Calculated properties

- hydroxylated (001) surface of anatase TiO₂, bearing 4.7 terminal OH groups per square nanometre, reaction O-Ti(OiPr)3* → O-TiH(OiPr)2* + Me2C=O (β-hydride elimination; following O-H* + Ti(OiPr)4 → O-Ti(OiPr)3* + iPrOH; the grafted Ti is bonded to one O and one OH of the surface), 1.28 nm² surface cell: r2SCAN+rVV10 (remark: the saddle may be that of another motion) d(Ti–H) at the TS (bond formed) 1.74 angstrom, TS bond length of the C–H bond that is cleaved 2.28 angstrom, TS bond length of the Ti–O bond that is cleaved 2.15 angstrom, minimum possible magnitude of the imaginary frequency at the saddle point 93 cm⁻¹